First-principles data

delafossite PdCoO₂ in R3̄m, rhombohedral by r2SCAN, for the best-conducting or the mean polarisation => ħω at interband Im ε = 1 (best-conducting or mean polarization) 0.72 eV
1T-TiSe2 in P-3m1 by r2SCAN+D4, for the best-conducting or the mean polarisation => ħω at interband Im ε = 1 (best-conducting or mean polarization) 0.38 eV
Pt₃Sc₂Si₂ in Pbam, orthorhombic by r2SCAN, for the best-conducting or the mean polarisation => ħω at interband Im ε = 1 (best-conducting or mean polarization) 0.71 eV
Sn₄Rh₆B in P6₃/mmc, hexagonal by r2SCAN, for the best-conducting or the mean polarisation => ħω at interband Im ε = 1 (best-conducting or mean polarization) 0.32 eV
Bi₂In₂Ca in P6₃/mmc, hexagonal by r2SCAN, for the best-conducting or the mean polarisation => ħω at interband Im ε = 1 (best-conducting or mean polarization) 0.45 eV
ordered Hg₀.₂Cd₀.₈O in I4/m, tetragonal by r2SCAN+rVV10, for the best-conducting or the mean polarisation => ħω at interband Im ε = 1 (best-conducting or mean polarization) 0.47 eV
Nb₉ZrBa₄O₁₈ in I4/mmm, tetragonal by r2SCAN, for the best-conducting or the mean polarisation => ħω at interband Im ε = 1 (best-conducting or mean polarization) 0.42 eV
Nb₄TaSr₂O₉ in P4/mmm, tetragonal by r2SCAN+rVV10, for the best-conducting or the mean polarisation => ħω at interband Im ε = 1 (best-conducting or mean polarization) 0.63 eV